Simulation summary

crystal	space group	system	functional	near-Fermi-level density of states (DOS, window half-width ≈ 0.4 eV) [states/eV per atom]
BrCY	-	free-standing 2D crystal	revPBE	0.232
InAlPSb	P3m1	Mg substituting for In, 11.1% Mg	DFT-r2SCAN	0.101
CoNi3Si8	#65	Ge_{Si} defect (next to 2 Co, 2 Ni and 6 Si), 6.25% Ge doping	DFT-PBEsol	0.217
SnC (tin carbide)	#156	N_{C} defect (site 1 of 3), 1 of 12 replaced	PW91	0.153